DFT results

Within ωB97X-D3(BJ), gaseous GaOI (name: iodooxogallium) is found to have a Ga-O distance of 1.643 Å, a Ga-I distance of 2.393 Å and a I-Ga-O angle of 180 degrees. the second transition state in the aqueous cleavage of the Ga-O bond of Ga(OH)2(H2O)-OZn(OH)(H2O)2 (a cluster model of an oxide of In, Ga, Zn or Sn, such as IGZO or ITO) by HCl (3 further explicit waters, etchant at 1 mol/L, its parts already together, a path on which the metal first binds the new group; at this point: Ga-O breaks) was studied in B3LYP-D4/C-PCM, where its Ga-O distance (bond to the leaving group) equals 2.868 Å and its magnitude of the imaginary frequency equals 84 cm-1. gaseous Ga(OEt)2 (name: diethoxogallium) was studied in ωB97X-D3(BJ), where its Ga-O distance (center to ligand) equals 1.797 Å and its O-Ga-O angle equals 112 degrees. the first TS of Ga-O cleavage (Ga₂O₃ cluster model Ga(OH)F(H₂O)-OGa(OH)₂(H₂O), etching species F⁻, aqueous) (3 further explicit waters, etchant at 1 mol/L, a path on which the metal first binds the new group; at this point: Ga-F forms and H transfer) was studied in B3LYP-D4/C-PCM, where its Ga-O distance (bond to the leaving group) equals 1.919 Å, its magnitude of the imaginary frequency equals 58 cm-1, its Ga-F distance (forming bond) equals 2.782 Å and its angle between the forming bond and the bond to the leaving group equals 78 degrees. gaseous Ga(OMe) was studied in PBE0-D3(BJ), where its Ga-O distance (centre to ligand) equals 1.787 Å, its intrinsic atomic orbital charge on the central Ga equals 0.44 e and its Bader charge on the central Ga equals 0.69 e. Within B3LYP-D4/C-PCM, aqueous Ga(OH)2(H2O)-OIn(OH)2(H2O) (before any attack on the bond shown by the dash, its lowest tautomer has a proton moved) is found to have a Ga-O distance (bond to the leaving group) of 1.930 Å. gaseous Ga(OH2)⁻ (triplet, in loosely held pieces, anion of: aquagallium) was studied in ωB97X-D3(BJ), where its Ga-O distance equals 3.621 Å. the third saddle point along the reaction path for Ga–O bond rupture by H₃PO₄ in water-solvated GaF₂(H₂O)-OGa(OH)₂(H₂O) (cluster model for Ga₂O₃) (3 further explicit waters, etchant at 1 mol/L, a path on which the metal first binds the new group; at this point: Ga-O breaks) was studied in B3LYP-D4/C-PCM, where its Ga-O distance (bond to the leaving group) equals 2.923 Å and its magnitude of the imaginary frequency equals 95 cm-1. Within B3LYP-D4/C-PCM, the first activated complex formed as HF splits the gallium–oxygen bond of GaF₂(H₂O)-OGa(OH)₂(H₂O) (a cluster mimicking Ga₂O₃) in aqueous solution (3 further explicit waters, etchant at 1 mol/L, a path on which the metal first binds the new group; at this point: Ga-F forms and H transfer) is found to have a Ga-O distance (bond to the leaving group) of 1.936 Å, a magnitude of the imaginary frequency of 81 cm-1, a Ga-F distance (forming bond) of 2.913 Å and an angle between the forming bond and the bond to the leaving group of 78 degrees. Within B3LYP-D4/C-PCM, the intermediate in the aqueous cleavage of the Ga-O bond of Ga(OH)F(H2O)-OGa(OH)2(H2O) (a cluster model of Ga2O3) by HF with H3O⁺ (3 further explicit waters, etchant at 1 mol/L, its parts already together, a path on which the metal first binds the new group; at this point: with the bond whole and a new group other than water on the metal) is found to have a Ga-O distance (bond to the leaving group) of 1.970 Å. Within B3LYP-D4/C-PCM, the intermediate in the aqueous cleavage of the Ga-O bond of Ga(OH)2(H2O)-OZn(OH)(H2O)2 (a cluster model of an oxide of In, Ga, Zn or Sn, such as IGZO or ITO) by HCl (3 further explicit waters, etchant at 1 mol/L, its parts already together, a path on which the metal first binds the new group; at this point: with the bond whole and a new group other than water on the metal) is found to have a Ga-O distance (bond to the leaving group) of 1.876 Å, a Ga-Cl distance (new bond) of 2.221 Å and an angle between the new bond and the bond to the leaving group of 110 degrees. gaseous Ga(O)Me⁺ (doublet, cation of: methyloxogallium) was studied in ωB97X-D3(BJ), where its Ga-O distance equals 1.762 Å, its Ga-C distance equals 1.904 Å and its C-Ga-O angle equals 180 degrees. Within B3LYP-D4/C-PCM, TS2 (Ga(OH)₂(H₂O)-OGa(OH)₂(H₂O) + H₃PO₄, Ga–O cleavage, Ga₂O₃ cluster model, aq.) (3 further explicit waters, etchant at 1 mol/L, a path on which the metal first binds the new group; at this point: Ga-O breaks) is found to have a Ga-O distance (bond to the leaving group) of 3.084 Å and a magnitude of the imaginary frequency of 44 cm-1. the second transition state in the aqueous cleavage of the Ga-O bond of Ga(OH)2(H2O)-OGa(OH)2(H2O) (a cluster model of Ga2O3) by HF2⁻ with NH4⁺ (3 further explicit waters, etchant at 1 mol/L, its parts already together, a path on which the metal first binds the new group; at this point: Ga-F forms) was studied in B3LYP-D4/C-PCM, where its Ga-O distance (bond to the leaving group) equals 1.873 Å, its magnitude of the imaginary frequency equals 100 cm-1, its Ga-F distance (forming bond) equals 2.775 Å and its angle between the forming bond and the bond to the leaving group equals 80 degrees. Within B3LYP-D4/C-PCM, the transition state in the aqueous cleavage of the Ga-O bond of Ga(OH)2(H2O)-OSn(OH)3 (a cluster model of an oxide of In, Ga, Zn or Sn, such as IGZO or ITO) by acid hydrolysis with H3O⁺ (3 further explicit waters, etchant at 1 mol/L, hydrolysis; at this point: Ga-O breaks) is found to have a Ga-O distance (bond to the leaving group) of 2.741 Å and a magnitude of the imaginary frequency of 55 cm-1. Within B3LYP-D4/C-PCM, the transition state in the aqueous cleavage of the Ga-O bond of Ga(OH)2(H2O)-OSn(OH)3 (a cluster model of an oxide of In, Ga, Zn or Sn, such as IGZO or ITO) by water (3 further explicit waters, in pure water, hydrolysis; at this point: Ga-O breaks) is found to have a Ga-O distance (bond to the leaving group) of 2.465 Å and a magnitude of the imaginary frequency of 44 cm-1.